DFT results

* Ga2Si2O7 (space group C2/m, No. 12), spin-unpolarized: r2SCAN+U+rVV10 density 4.50 g/cm³
* Ba4Mn3O10 (space group Cmce, No. 64): r2SCAN+U density 6.08 g/cm³, energy above competing phases -10 meV/atom
* BaFeF4 (space group Cmc21, No. 36): r2SCAN+U density 4.88 g/cm³, energy above competing phases -4 meV/atom [observed: density = 4.74 g/cm³]
* Ho2Ir2Si (space group C2/c, No. 15): DFT (r2SCAN) density 12.73 g/cm³, energy above competing phases 30 meV/atom, states at Fermi level 0.63 per eV per atom
* Ti5GaSb3 (space group P63/mcm, No. 193): DFT (r2SCAN) density 6.98 g/cm³, energy above competing phases -36 meV/atom, cohesive energy 4.39 eV/atom, states at Fermi level 0.53 per eV per atom
* Sr3Pd2Zn2P4 (space group P-3m1): DFT (r2SCAN) density 5.16 g/cm³, energy above competing phases 1 meV/atom, cohesive energy 3.72 eV/atom, states at Fermi level 0.22 per eV per atom
* Sc2PS (space group R-3m, No. 166): DFT (r2SCAN) density 3.47 g/cm³, energy above competing phases -4 meV/atom, cohesive energy 5.56 eV/atom, states at Fermi level 0.37 per eV per atom
* Ba2Ag3InSn4 (space group P-4m2, No. 115): DFT (r2SCAN) density 7.05 g/cm³, energy above competing phases 4 meV/atom, cohesive energy 3.24 eV/atom, states at Fermi level 0.33 per eV per atom
* La3InTe6 (space group P21/m, No. 11): r2SCAN+rVV10 density 6.34 g/cm³, energy above competing phases 64 meV/atom, cohesive energy 4.50 eV/atom
* Ce4N3F (space group Cmmm): DFT (r2SCAN) density 7.81 g/cm³, energy above competing phases 21 meV/atom, cohesive energy 5.90 eV/atom, states at Fermi level 0.69 per eV per atom
* RuMo2Se4 (space group P1, No. 1): r2SCAN+rVV10 density 6.84 g/cm³, energy above competing phases 44 meV/atom, cohesive energy 4.83 eV/atom
* Zr3CdO (space group Cmcm, No. 63): DFT (r2SCAN) density 7.33 g/cm³, energy above competing phases 29 meV/atom, cohesive energy 5.42 eV/atom, states at Fermi level 0.55 per eV per atom
* Pd2SnAs (space group P21/c, No. 14): DFT (r2SCAN) density 9.17 g/cm³, energy above competing phases 47 meV/atom, cohesive energy 3.99 eV/atom, states at Fermi level 0.39 per eV per atom
* CuMg2GaTe4 (space group I-42m, No. 121): DFT (r2SCAN) density 4.71 g/cm³, energy above competing phases 39 meV/atom, cohesive energy 3.07 eV/atom
* lapieite (CuNiSbS3): r2SCAN+rVV10 density 5.13 g/cm³, energy above competing phases -5 meV/atom, cohesive energy 3.91 eV/atom [observed: density = 4.966 g/cm³ (lapieite, calculated from X-ray cell)]
* ordered AgTe0.5S0.5 (space group Cmc21, No. 36): r2SCAN+rVV10 density 6.43 g/cm³, energy above competing phases 70 meV/atom, cohesive energy 2.99 eV/atom, states at Fermi level 0.11 per eV per atom
* columbite-type SnO2: r2SCAN+rVV10 density 7.09 g/cm³, energy above competing phases 13 meV/atom, cohesive energy 4.99 eV/atom [observed: SnO2 (tetragonal, P42/mnm): density = 7 g/cm³, cohesive energy = 4.77 eV per atom (atomization enthalpy at 298 K, thermochemical cycle)]
* TiTa6Mo5 (space group P4/mmm, No. 123): r2SCAN+rVV10 density 13.47 g/cm³, energy above competing phases 33 meV/atom, cohesive energy 7.22 eV/atom, states at Fermi level 0.99 per eV per atom
* Bi3Mo2SbO12 (space group P1, No. 1): DFT (r2SCAN) density 7.47 g/cm³, energy above competing phases 7 meV/atom, cohesive energy 4.77 eV/atom
* Sc2Ir3Ga9 (space group Cmcm, No. 63): DFT (r2SCAN) density 9.68 g/cm³, energy above competing phases -41 meV/atom, cohesive energy 4.59 eV/atom, states at Fermi level 0.27 per eV per atom
* Ge2TeSe (space group R-3m): r2SCAN+rVV10 density 6.08 g/cm³, energy above competing phases 74 meV/atom, cohesive energy 3.41 eV/atom
* Cu5V2O10 (space group P21/c, No. 14): r2SCAN+U density 4.84 g/cm³, energy above competing phases 15 meV/atom [observed: density = 4.96 g/cm³ (stoiberite, calculated from X-ray cell)]
* CeMgSbN (space group P4/nmm, No. 129): r2SCAN+rVV10 density 5.89 g/cm³, energy above competing phases 45 meV/atom, cohesive energy 4.58 eV/atom
* La2Ti2O7 (space group Cmc21, No. 36): DFT (r2SCAN) density 5.78 g/cm³, energy above competing phases 7 meV/atom, cohesive energy 7.01 eV/atom [observed: La2Ti2O7 (monoclinic layered perovskite, P21): density = 5.78 g/cm³ (theoretical density from unit cell)]